## 4H-silicon carbide [P6₃mc, hexagonal], Pt_C center, 4H, C(k) site, q = +2, defect concentration 1×10²⁰ cm⁻³, free-carrier scattering neglected, directionally averaged
HSE06 (partly with r2SCAN force constants) + T-matrix and Boltzmann transport results
remark: the same calculation in r2SCAN missed its lab check on dopants that give free carriers; the defect's scattering is probably a little low; from a small supercell, whose images affect the defect strongly
lattice thermal conductivity at 300 K with a boundary scattering length of 20 nm: 23.9 W/m-K
lattice thermal conductivity at 300 K with a boundary scattering length of 100 nm: 48.4 W/m-K
lattice thermal conductivity at 300 K with a boundary scattering length of 1000 nm: 73.6 W/m-K

## gaseous InH3(SMe2), name: (dimethyl sulfide)trihydridoindium
binary-encounter-Bethe (BEB) theory on Hartree-Fock orbitals with an ωB97M-V threshold results
remark: not checked against measurements
electron-impact TICS at 70 eV: 14.6 Å²
electron-impact TICS at 100 eV: 14.0 Å²
electron-impact TICS at 200 eV: 11.1 Å²
electron-impact TICS at 500 eV: 6.52 Å²
electron-impact TICS at 1000 eV: 3.98 Å²